HSE06-D3(BJ)//r2SCAN+rVV10 gives the reaction O-SiHMe(OEt)* + O3 → O-SiH(OEt)(OOOMe)* (oxidant's insertion; following O-H* + SiHMe(OEt)2 → O-SiHMe(OEt)* + EtOH; the grafted Si is bonded to one O of the surface) on α-cristobalite SiO2(101) with 4.9 single silanols per nm² (1.63 nm² cell) (remark: not checked against measurements; a lower path may exist; one determinant describes ozone poorly) a transition-state energy relative to the adsorbed state of 1.06 eV, a ΔETS with reactants at infinite separation as reference of 0.88 eV, a barrier for the reverse reaction of 3.71 eV and an overall barrier height, largest energy difference between any state and a later, higher one of 1.06 eV.